* Ag2AlBSe4 (space group I-4), (101) surface, ending in Ag over Se, from the bulk band edges: DFT-r2SCAN ionization potential 5.49 eV
* Cd3 Se1 Te2 (space group Cc, no. 9), Se_i center: r²SCAN+rVV10 with HSE06 band edges zero phonon line (electron capture at charge +1) 1.18 eV, relaxation energy (electron capture at charge +1) 0.70 eV, emission peak if radiative (electron capture at charge +1) 0.48 eV, emission width at 300 K (electron capture at charge +1) 0.45 eV
* Al1 Ga1 Sb2 (space group P-4m2, no. 115), Co_Ga center: r²SCAN+rVV10 with HSE06 band edges transition level above valence band (0/-1) 0.09 eV, transition level below conduction band (0/-1) 1.01 eV
* Ga2 Ge1 O4(100) surface (space group Ama2, no. 40), terminated by a half layer of GeO over O, from the bulk band edges: DFT-r2SCAN electron affinity 3.22 eV